DFT results

Sc<sub>2</sub>SbTe (P6<sub>3</sub>/mmc); r²SCAN+rVV10, harmonic; r2SCAN+vdW rms vibrational amplitude of Te per Cartesian direction at 298 K 0.0841 Å
CdIn3Sb3Te (R3m), element: Te; r²SCAN+rVV10, harmonic; r2SCAN+vdW rms vibrational amplitude of Te per Cartesian direction at 298 K 0.1237 Å
Tb5SnTe5 (No. 12); r²SCAN+rVV10, harmonic; r2SCAN+vdW rms vibrational amplitude of Te per Cartesian direction at 298 K 0.0991 Å
Sr<sub>2</sub>OTe (P4/nmm); r²SCAN+rVV10, harmonic; r2SCAN+vdW rms vibrational amplitude of Te per Cartesian direction at 298 K 0.1066 Å
Cu3TaTe4 (P-43m); r²SCAN+rVV10, harmonic; r2SCAN+vdW rms vibrational amplitude of Te per Cartesian direction at 298 K 0.1009 Å
La5Sb4Te (Immm); r²SCAN+rVV10, harmonic; r2SCAN+vdW rms vibrational amplitude of Te per Cartesian direction at 298 K 0.0929 Å
Ga2SnTe (I-42d); r²SCAN+rVV10, harmonic; r2SCAN+vdW rms vibrational amplitude of Te per Cartesian direction at 298 K 0.1082 Å
Pt<sub>3</sub>Te<sub>8</sub> (R-3); r²SCAN+rVV10, harmonic; r2SCAN+vdW rms vibrational amplitude of Te per Cartesian direction at 298 K 0.0934 Å
Y<sub>5</sub>SbTe<sub>4</sub> (I4/mmm); r²SCAN+rVV10, harmonic; r2SCAN+vdW rms vibrational amplitude of Te per Cartesian direction at 298 K 0.1027 Å